Computed values

a vacant N site near the interface of Si<sub>3</sub>N<sub>4</sub> on both polar faces of GaN (4.0 Å into the amorphous Si3N4 from interface 2, the N face, (000-1), of GaN against Si3N4, at a site bonded to 3 Si) was studied in HSE06 (remark: one site in one model), where its net magnetic moment (spin only) in charge state 0 equals 1 μB, its shortest Si-Si distance across the vacancy in charge state 0 equals 2.47 Å and its Hirshfeld spin moment of the Si atom carrying the most spin, charge state 0 equals 0.33 μB. Within HSE06, a Si dangling bond (backed by three O) with added H near the interface of SiO2 on Si(001) (3.1 Å into the amorphous SiO2 from interface 1) (remark: one site in one model) is found to have a net magnetic moment (spin only) in charge state 0 of 0.00 μB. Within HSE06, a vacant O site near the interface of orthorhombic-phase Hf<sub>0.5</sub>Zr<sub>0.5</sub>O<sub>2</sub>(100) on amorphous SiO<sub>2</sub> (5.8 Å into the amorphous SiO2 from interface 2, at a site bonded to 2 Si) (remark: one site in one model) is found to have a net magnetic moment (spin only) in charge state +1 of 1 μB, a shortest Si-Si distance across the vacancy in charge state +1 of 2.67 Å and a Hirshfeld spin moment of the Si atom carrying the most spin, charge state +1 of 0.31 μB. Within HSE06, vacant O site near the boundary between non-crystalline Al<sub>2</sub>O<sub>3</sub> and non-crystalline InGaZn<sub>4</sub>O<sub>7</sub> (3.9 Å into the amorphous Al2O3 from interface 2, at a site bonded to 4 Al) (remark: one site in one model) is found to have a net magnetic moment (spin only) in charge state +2 of 0.00 μB and a shortest Al-Al distance across the vacancy in charge state +2 of 3.13 Å. Within HSE06, a vacant O site near the boundary between a nitrided SiO<sub>2</sub> film and the polar faces of the 4H polytype of SiC (3.9 Å into the amorphous SiO2 from interface 1, the Si face, (0001), of 4H-SiC against nitrided SiO2, at a site bonded to 2 Si) (remark: one site in one model) is found to have a net magnetic moment (spin only) in charge state +1 of 1 μB, a shortest Si-Si distance across the vacancy in charge state +1 of 3.69 Å and a Hirshfeld spin moment of the Si atom carrying the most spin, charge state +1 of 0.67 μB. Within HSE06, an O vacancy near the interface of monoclinic HfO2(001) on amorphous SiO2 (0.6 Å into the amorphous SiO2 from interface 1, at a site bonded to 1 Hf + 1 Si) (remark: one site in one model) is found to have a net magnetic moment (spin only) in charge state +1 of 1 μB, a shortest Si–Hf separation across the vacancy, charge state +1 of 4.37 Å and a Hirshfeld spin moment of the Hf atom carrying the most spin, charge state +1 of 0.36 μB. Within HSE06, N on O's site with added F near the interface of amorphous SiO2 on amorphous InGaZnO4 (model 2) (1.5 Å into the amorphous InGaZnO4 from interface 1) (remark: one site in one model) is found to have a net magnetic moment (spin only) in charge state 0 of 0.00 μB. Within HSE06, NO on Se's site in free-standing monolayer 2H-WSe2 (remark: such sites, shapes and spins missed their lab check) is found to have a spin magnetic moment per supercell, charge state +1 of 0.0 μB, a spin magnetic moment per supercell, charge state 0 of 1 μB and a spin magnetic moment per supercell, charge state -1 of 0.0 μB. Within HSE06, V_N defect in the interface region of SiO<sub>2</sub> on GaN(1-100) (6.2 Å into the GaN from interface 2, at a site bonded to 4 Ga) (remark: one site in one model) is found to have a net magnetic moment (spin only) in charge state 0 of 1 μB, a shortest Ga-Ga distance across the vacancy in charge state 0 of 2.93 Å and a Hirshfeld spin moment of the Ga atom carrying the most spin, charge state 0 of 0.18 μB. Within HSE06, intralayer interstitial Ni in free-standing monolayer MoSe<sub>2</sub> (2H phase) (remark: the same atoms are lower as another defect; such sites, shapes and spins missed their lab check) is found to have a spin magnetic moment per supercell, charge state -1 of 1 μB, a separation between the Ni atom and its closest neighbour, Se, for q = -1 of 2.23 Å and a net Bader charge of Ni in the -1 charge state of -0.07 e. Within HSE06, a vacant O site near the interface of SiO<sub>2</sub> on Si<sub>3</sub>N<sub>4</sub> (5.2 Å into the amorphous SiO2 from interface 2, at a site bonded to 2 Si) (remark: one site in one model) is found to have a net magnetic moment (spin only) in charge state +2 of 0.00 μB and a shortest Si-Si distance across the vacancy in charge state +2 of 4.78 Å. In on Hf's site near the interface of amorphous HfO2 on amorphous InGaZn4O7 (5.8 Å into the amorphous HfO2 from interface 1, at a site bonded to 7 O) was studied in HSE06 (remark: one site in one model), where its net magnetic moment (spin only) in charge state -1 equals 0.00 μB, its shortest bond length of the In atom, to O, charge state -1 equals 2.155 Å and its atomic charge of In in the intrinsic atomic orbital basis, charge state -1 equals 1.15 e. Within HSE06, W_Se point defect in 1L Janus WSSe (2H), free-standing (remark: such sites, shapes and spins missed their lab check) is found to have a spin magnetic moment per supercell, charge state +2 of 0.0 μB, a spin magnetic moment per supercell, charge state +1 of 1 μB, a spin magnetic moment per supercell, charge state 0 of 2 μB and a spin magnetic moment per supercell, charge state -1 of 3 μB. Within HSE06, H_i near the a-Al<sub>2</sub>O<sub>3</sub>/a-InGa<sub>3</sub>Zn<sub>2</sub>O<sub>8</sub> interface (2.6 Å into the amorphous Al2O3 from interface 1, bonded to 1 O at charge +1, bonded to 1 Al at charge -1) (remark: one site in one model) is found to have a net magnetic moment (spin only) in charge state 0 of 1 μB, a shortest bond length of the H atom, to Al, charge state 0 of 1.814 Å, an atomic charge of H in the intrinsic atomic orbital basis, charge state 0 of 0.06 e and a Hirshfeld spin moment of the H atom carrying the most spin, charge state 0 of 0.32 μB. V_O–N complex near the a-Al<sub>2</sub>O<sub>3</sub>/a-InGaZnO<sub>4</sub> interface (0.4 Å into the amorphous Al2O3 from interface 2) was studied in HSE06 (remark: one site in one model), where its net magnetic moment (spin only) in charge state +3 equals 2 μB, its shortest bond length of the N atom, to O, charge state +3 equals 1.228 Å, its atomic charge of N in the intrinsic atomic orbital basis, charge state +3 equals -0.12 e and its Hirshfeld spin moment of the N atom carrying the most spin, charge state +3 equals 0.98 μB. Within HSE06, La on Mo's site in free-standing monolayer 2H-MoS2 (remark: the spin is unsure; may be a broken-symmetry spin state; such sites, shapes and spins missed their lab check) is found to have a spin magnetic moment per supercell, charge state 0 of 1 μB. isolated Bi atom on substrate-free 1T-SnS<sub>2</sub> single layer with a cross-layer S vacancy pair on nearest-neighbour top and bottom sites (where it lands) was studied in r2SCAN+rVV10 (remark: the spin state depends on the k-mesh), where its total spin magnetic moment equals 1 μB. H_i near the a-ZrO<sub>2</sub>/a-Al<sub>2</sub>O<sub>3</sub> interface (1.7 Å into the amorphous Al2O3 from interface 1, bonded to 1 O at charge +1, bonded to 1 Al at charge -1) was studied in HSE06 (remark: one site in one model; the H stays a proton, with its electrons on the stack's own atoms), where its net magnetic moment (spin only) in charge state 0 equals 1 μB, its shortest bond length of the H atom, to O, charge state 0 equals 0.993 Å, its atomic charge of H in the intrinsic atomic orbital basis, charge state 0 equals 0.38 e and its Hirshfeld spin moment of the Zr atom carrying the most spin, charge state 0 equals 0.37 μB. the near-interfacial N-on-O defect (H added) in Al<sub>2</sub>O<sub>3</sub> (amorphous) on In<sub>2</sub>O<sub>3</sub>(001) (bixbyite) (0.1 Å into the bixbyite In2O3 from interface 1) was studied in HSE06 (remark: one site in one model), where its net magnetic moment (spin only) in charge state 0 equals 0.00 μB. Within HSE06, vacant O site near the boundary between non-crystalline Al<sub>2</sub>O<sub>3</sub> and non-crystalline In<sub>3</sub>GaZn<sub>2</sub>O<sub>8</sub> (1.4 Å into the amorphous Al2O3 from interface 2, at a site bonded to 3 Al) (remark: one site in one model) is found to have a net magnetic moment (spin only) in charge state 0 of 0.00 μB and a shortest Al-Al distance across the vacancy in charge state 0 of 2.60 Å. Within HSE06, an O vacancy near the interface of amorphous HfO2 on amorphous Al2O3 (0.5 Å into the amorphous Al2O3 from interface 2, at a site bonded to 2 Al + 1 Hf) (remark: one site in one model) is found to have a net magnetic moment (spin only) in charge state -1 of 1 μB, a shortest Al–Hf separation across the vacancy, charge state -1 of 3.01 Å and a Hirshfeld spin moment of the Hf atom carrying the most spin, charge state -1 of 0.27 μB. an adatom of F on free-standing monolayer 1T-ZrS2 was studied in HSE06 (remark: such sites, shapes and spins missed their lab check), where its spin magnetic moment per supercell, charge state +2 equals 1 μB, its separation between the F atom and its closest neighbour, Zr, for q = +2 equals 1.88 Å, its out-of-plane height of F above the monolayer's outer atomic plane in the +2 charge state equals 1.40 Å, its net Bader charge of F in the +2 charge state equals -0.67 e, its spin magnetic moment per supercell, charge state +1 equals 0.0 μB and its separation between the F atom and its closest neighbour, S, for q = +1 equals 1.59 Å. Within HSE06, an O-vacancy defect near the Al<sub>2</sub>O<sub>3</sub>–4H-SiC(0001) interface (5.9 Å into the amorphous Al2O3 from interface 1, the Si face, (0001), of 4H-SiC against Al2O3, at a site bonded to 3 Al) (remark: one site in one model) is found to have a net magnetic moment (spin only) in charge state +2 of 0.00 μB and a shortest Al-Al distance across the vacancy in charge state +2 of 4.05 Å. the fluorine–oxygen-vacancy complex in the vicinity of the Si(001)–HfO<sub>2</sub> interface (0.3 Å into the amorphous HfO2 from interface 1, the upper (001) face of Si against HfO2) was studied in HSE06 (remark: one site in one model), where its net magnetic moment (spin only) in charge state -1 equals 0.00 μB, its shortest bond length of the F atom, to Si, charge state -1 equals 1.642 Å and its atomic charge of F in the intrinsic atomic orbital basis, charge state -1 equals -0.53 e. Within HSE06, an O vacancy near the interface of Hf<sub>0.5</sub>Zr<sub>0.5</sub>O<sub>2</sub>/SiO<sub>2</sub> on the (001) surface of Si (0.9 Å into the amorphous Hf0.5Zr0.5O2 from interface 3, the second interface of SiO2 with Hf0.5Zr0.5O2, at a site bonded to 1 Si + 2 Zr) (remark: one site in one model) is found to have a net magnetic moment (spin only) in charge state +2 of 0.00 μB and a shortest Zr-Zr distance across the vacancy in charge state +2 of 3.74 Å. vacant O site near the boundary between non-crystalline HfO<sub>2</sub> and non-crystalline In<sub>3</sub>GaZn<sub>2</sub>O<sub>8</sub> (5.5 Å into the amorphous In3GaZn2O8 from interface 2, at a site bonded to 1 Ga + 1 In + 1 Zn) was studied in HSE06 (remark: one site in one model), where its net magnetic moment (spin only) in charge state +2 equals 0.00 μB and its shortest Ga–In separation across the vacancy, charge state +2 equals 3.40 Å. Within HSE06, an O vacancy with added 2 H near the interface of amorphous Al2O3 on β-Ga2O3(-201) (1.1 Å into the amorphous Al2O3 from interface 1) (remark: one site in one model; the passivant doesn't stay bonded at the defect; its depth differs with its charge) is found to have a net magnetic moment (spin only) in charge state +4 of 0.00 μB. a Si vacancy near the interface of pseudomorphic Si<sub>0.75</sub>Ge<sub>0.25</sub> on Si(001) (0.7 Å into the Si0.75Ge0.25 from interface 1, at a site bonded to 1 Ge + 3 Si) was studied in HSE06 (remark: one site in one model), where its net magnetic moment (spin only) in charge state +2 equals 0.00 μB and its shortest Si-Si distance across the vacancy in charge state +2 equals 3.72 Å. a Ge dangling bond (backed by two Si and one Ge) near the interface of SiO2 on relaxed Si0.5Ge0.5(001) (0.9 Å into the Si0.5Ge0.5 from interface 1) was studied in HSE06 (remark: one site in one model), where its net magnetic moment (spin only) in charge state 0 equals 1 μB, its shortest bond length of the Ge atom, to Si, charge state 0 equals 2.408 Å, its atomic charge of Ge in the intrinsic atomic orbital basis, charge state 0 equals -0.11 e and its Hirshfeld spin moment of the Ge atom carrying the most spin, charge state 0 equals 0.60 μB. V_O–N complex near the a-HfO<sub>2</sub>/a-InGa<sub>3</sub>Zn<sub>2</sub>O<sub>8</sub> interface (0.2 Å into the amorphous HfO2 from interface 1) was studied in HSE06 (remark: one site in one model), where its net magnetic moment (spin only) in charge state -1 equals 0.00 μB, its shortest bond length of the N atom, to Zn, charge state -1 equals 1.917 Å and its atomic charge of N in the intrinsic atomic orbital basis, charge state -1 equals -1.14 e. Within HSE06, an adatom of F on the S face on free-standing monolayer MoSSe (Janus 2H) (remark: such sites, shapes and spins missed their lab check) is found to have a spin magnetic moment per supercell, charge state +1 of 0.0 μB, a separation between the F atom and its closest neighbour, S, for q = +1 of 1.58 Å, an out-of-plane height of F above the monolayer's outer atomic plane in the +1 charge state of 1.41 Å, a net Bader charge of F in the +1 charge state of -0.67 e, a spin magnetic moment per supercell, charge state 0 of 1 μB and a separation between the F atom and its closest neighbour, S, for q = 0 of 1.77 Å. Within HSE06, Ir_W in free-standing monolayer 2H-WS<sub>2</sub> (remark: such sites, shapes and spins missed their lab check) is found to have a spin magnetic moment per supercell, charge state +2 of 1 μB, a separation between the Ir atom and its closest neighbour, S, for q = +2 of 2.34 Å, a net Bader charge of Ir in the +2 charge state of 0.32 e, a spin magnetic moment per supercell, charge state +1 of 0.0 μB, a separation between the Ir atom and its closest neighbour, S, for q = +1 of 2.32 Å and a net Bader charge of Ir in the +1 charge state of 0.32 e.